- C2F (P-3m1): r2SCAN+rVV10 density 3.33 g/cm³, energy above competing phases 222 meV/atom, cohesive energy 6.06 eV/atom
- Li5SrO2N (P63/mmc): r2SCAN meta-GGA density 2.98 g/cm³, energy above competing phases 59 meV/atom, cohesive energy 3.71 eV/atom
- CsTl4I5 (C2/m): DFT (PBE) density 5.74 g/cm³, cohesive energy 2.36 eV/atom
- Mn6CuZnC2 (Fm-3m): r2SCAN meta-GGA density 6.46 g/cm³, cohesive energy 4.07 eV/atom, states at Fermi level 0.307 per eV per atom
- LiMnPO4 (Pnma): r2SCAN meta-GGA density 3.48 g/cm³, energy above competing phases -14 meV/atom, cohesive energy 5.23 eV/atom [experiment: density = 3.5 g/cm³ (lithiophilite)]
- Cs2CuFeCl6 (I4/mmm): r2SCAN+U+rVV10 density 4.01 g/cm³, energy above competing phases 39 meV/atom
- LaY3P4 (Cmmm): r2SCAN+rVV10 density 4.58 g/cm³, energy above competing phases 21 meV/atom, cohesive energy 5.78 eV/atom, states at Fermi level 0.07 per eV per atom
- MgAgAs-type LuPtSb: DFT (PBE) density 11.66 g/cm³, energy above competing phases -183 meV/atom, cohesive energy 5.29 eV/atom, states at Fermi level 0.01 per eV per atom
- MnPd7 (Fm-3m): r2SCAN meta-GGA density 11.13 g/cm³, cohesive energy 4.19 eV/atom, states at Fermi level 1.096 per eV per atom
- CoO (R-3m): r2SCAN+U density 5.42 g/cm³, energy above competing phases 319 meV/atom, states at Fermi level 0.39 per eV per atom [experiment: CoO (Fm-3m): density = 6.44 g/cm³ (single crystal, 298 K)]
- LiFe4HfN5 (Cm): r2SCAN meta-GGA density 6.45 g/cm³, energy above competing phases 84 meV/atom, cohesive energy 5.13 eV/atom
- Ti3Co4Rh2Sn3 (I4/mmm): r2SCAN meta-GGA density 8.95 g/cm³, energy above competing phases 9 meV/atom, cohesive energy 4.97 eV/atom, states at Fermi level 0.33 per eV per atom
- MgCd2Fe3O8 (C2/m): r2SCAN+U density 5.48 g/cm³, energy above competing phases 41 meV/atom
- BaPtSi (P-6m2): r2SCAN meta-GGA density 7.80 g/cm³, states at Fermi level 0.93 per eV per atom
- Cu3VS4 (I-42m): r2SCAN+rVV10 density 4.39 g/cm³, energy above competing phases 76 meV/atom, cohesive energy 4.33 eV/atom [experiment: Cu3VS4 (sulvanite, P-43m): density = 4 g/cm³ (specific gravity)]
- Re(PO4)F (P-1): r2SCAN+rVV10 density 5.72 g/cm³, energy above competing phases 64 meV/atom, cohesive energy 5.46 eV/atom